Computed values

Cu4Hg2Ge2Te3S5 in Pm by DFT-r2SCAN => ρ_calc 6.049 g/cm³, mean nearest-neighbour (NN) spacing 2.383 Å, length of lattice vector a 6.674 Å, cell parameter along the b axis 8.113 Å, lattice constant c 6.812 Å, cell angle beta (conventional cell) 90.02 degrees